DFT results

one-shot HSE06 on r²SCAN+rVV10 orbitals and geometries run on a free-standing (001) film of 6 cation layers cut from polar orthorhombic (Pca21) HfO2, polar axis c, in-plane lattice relaxed, with areas as cut, with 1 × (OH⁻ added on the positive face and H⁺ added on the negative face) per 26 Å² cell (remark: not checked against measurements; rough, as the bare film leaves this phase) finished: energy change from the bare film (per pair of charges put on the faces, taking up H2O, negative if favorable) = 0.300 eV
PBEsol on r²SCAN+rVV10 geometries run on Pca2_1 Hf₀.₅Zr₀.₅O₂ (001) slab in vacuum (6 cation layers), polar axis c, Hf and Zr in alternate planes, with 2 × (OH⁻ added on the positive face and H⁺ added on the negative face) per 26 Å² cell, faces named by its polarization as cut (remark: not checked against measurements; the film left that phase as it relaxed, and what it became depends on the search; rough, as the bare film leaves this phase) finished: energy change from the bare film (per pair of charges put on the faces, taking up H2O, negative if favorable) = -2.212 eV